Calculated properties

Within r2SCAN, LaCo4B (P6/mmm) is found to have a largest atom-resolved magnetic moment of 1.97 μB and a saturation magnetisation μ_0M_s of 0.62 T. When LaCo4B (P6/mmm) is measured, the saturation moment per atom is 0.533 μB (CeCo4B type). Li2NiP4O12 (Pnma) was studied in HSE06 (remark: the magnetic order is undecided), where its largest atom-resolved magnetic moment equals 1.76 μB, its saturation magnetisation μ_0M_s equals 0.00 T and its energy advantage of parallel spin alignment over the best alternative arrangement equals 0.0 meV per magnetic atom. Within r²SCAN+U, MnScTiO5 (P-1) is found to have a largest atom-resolved magnetic moment of 3.31 μB, a saturation magnetisation μ_0M_s of 0.00 T and an energy advantage of parallel spin alignment over the best alternative arrangement of -3 meV per magnetic atom. Within r²SCAN+U, ZrTiVO6 (C2) is found to have a largest atom-resolved magnetic moment of 0.78 μB, a saturation magnetisation μ_0M_s of 0.12 T and an energy advantage of parallel spin alignment over the best alternative arrangement of 2 meV per magnetic atom.